Simulation summary

## Ru2NbAl (space group Fm-3m), (331) surface
DFT-r2SCAN results
surface energy σ: 3.10 J m⁻²